First-principles data

PBEsol predicts that BaLaFeO4 (I4mm) has a density of states within about 0.4 eV of the Fermi level of 0.294 states/eV per atom, a spin polarisation near the Fermi level of -52.78 % and a largest spin moment on one atom of 2.772 μB.

r2SCAN predicts that Co2Pt7 (No. 69) has a density of states within about 0.4 eV of the Fermi level of 0.816 states/eV per atom, a spin polarisation near the Fermi level of -29.15 % and a largest spin moment on one atom of 2.313 μB.

SG4 gives CoPtB2 (No. 12) a density of states within about 0.4 eV of the Fermi level of 0.403 states/eV per atom.

r2SCAN gives a neutral Cu interstitial in CuMn5S8 (F-43m) (28-atom cell) a density of states within about 0.4 eV of the Fermi level of 0.491 states/eV per atom, a spin polarisation near the Fermi level of 33.32 %, a net spin moment of the cell of 19.39 μB and a largest spin moment on one atom of 3.656 μB.

r²SCAN-L predicts that a germanium dopant on a silicon site (Ge(Si)) (9-fold site) in MgRh6Si4 (No. 187) (1 out of 12) has a density of states within about 0.4 eV of the Fermi level of 0.395 states/eV per atom.

LDA predicts that KNi2Te2 (No. 69) has a density of states within about 0.4 eV of the Fermi level of 1.006 states/eV per atom.

rev-vdW-DF2 predicts that RuCu8Al3 (No. 156) has a density of states within about 0.4 eV of the Fermi level of 0.366 states/eV per atom.

PBEsol+U predicts that Ca6Cu2N4SO (No. 139) has a density of states within about 0.4 eV of the Fermi level of 0.457 states/eV per atom.

HSE06 predicts that UPtGa5 (P4/mmm) (remark: not the ground state) has a density of states within about 0.4 eV of the Fermi level of 0.311 states/eV per atom.

LDA gives a neutral boron interstitial (B(i)) in MoSi (No. 129) (supercell of 32 atoms) a density of states within about 0.4 eV of the Fermi level of 0.379 states/eV per atom.

AM05 predicts that CrPd9Au2 (No. 123) (remark: not the ground state) has a density of states within about 0.4 eV of the Fermi level of 1.274 states/eV per atom, a spin polarisation near the Fermi level of 21.99 % and a largest spin moment on one atom of 2.957 μB.

v2-sregTM predicts that the neutral tungsten vacancy (V(W)) (site 2 of 3) in ordered W1.5Mo0.5SiC3 (No. 156) (supercell of 48 atoms) has a density of states within about 0.4 eV of the Fermi level of 0.411 states/eV per atom.

LDA gives neutral antisite tungsten on the vanadium sublattice (W(V)) in V2WB6 (No. 191) (supercell of 27 atoms) a density of states within about 0.4 eV of the Fermi level of 0.469 states/eV per atom.

PBEsol gives Ni4Au2Si7 (No. 12) a density of states within about 0.4 eV of the Fermi level of 0.200 states/eV per atom.

BEEF-vdW predicts that neutral antisite nitrogen on the carbon sublattice (N(C)) (next to 6 Nb) in Nb6WC2N5 (No. 1) (supercell of 28 atoms) has a density of states within about 0.4 eV of the Fermi level of 0.253 states/eV per atom.

LDA gives a neutral B interstitial in Ba3Zn4Ge2 (C2/m) (27-atom cell) a density of states within about 0.4 eV of the Fermi level of 0.575 states/eV per atom.

r2SCAN predicts that a lithium dopant on a palladium site (Li(Pd)) in Fe2RhPd (No. 123) (1 out of 8) has a density of states within about 0.4 eV of the Fermi level of 0.573 states/eV per atom, a net spin moment of the cell of 0.000 μB and a largest spin moment on one atom of 3.146 μB.

HSE12s gives Be substituting for Co in L12 TaCo3 (Pm-3m) (1 in 24) a density of states within about 0.4 eV of the Fermi level of 0.310 states/eV per atom.

r²SCAN+SOC predicts that an antimony dopant on a gold site (Sb(Au)) in Ti3AuH3 (No. 223) (1 out of 4) has a density of states within about 0.4 eV of the Fermi level of 0.498 states/eV per atom.

HSE06 gives a neutral H interstitial in Ru6Pt (C2/m) (35-atom cell) a density of states within about 0.4 eV of the Fermi level of 0.754 states/eV per atom.

r2SCAN gives an antimony dopant on a vanadium site (Sb(V)) in CV2 (No. 164) (1 out of 18) (remark: doubtful: the average over energy may be far from the value at the Fermi level itself, and can even change the other way) a density of states within about 0.4 eV of the Fermi level of 0.503 states/eV per atom.

HSE12s predicts that a lithium dopant on a palladium site (Li(Pd)) in ordered NbPd2In0.5Ga0.5 (No. 47) (1 out of 16) has a density of states within about 0.4 eV of the Fermi level of 0.523 states/eV per atom.

HSEsol gives neutral antisite bismuth on the calcium sublattice (Bi(Ca)) in CaPd3Bi (No. 74) (supercell of 30 atoms) a density of states within about 0.4 eV of the Fermi level of 0.315 states/eV per atom.

PBEsol predicts that a neutral Ba interstitial in BaPd3Ga4 (P4/mmm) (32-atom cell) has a density of states within about 0.4 eV of the Fermi level of 0.461 states/eV per atom.